a shorted capacitor of polar (Pca21) Hf0.5Zr0.5O2 (001) between Ti-ended TiN(111) electrodes, 8 cation planes thick, ordered alloy, rock-salt TiN strained to fit the film, abrupt single-domain model, polarization counted from cubic fluorite, polarized from bottom to top, with one added H atom between cation planes 1 and 2 from the bottom, one per 79 Å², neutral cell
functional: LDA on r2SCAN+rVV10 geometries
remark: not checked against measurements; the defect may be spread over several sites; the film became distorted at an interface
formation energy of the added H (relative to H2 at 0 K, uncorrected): -0.01 eV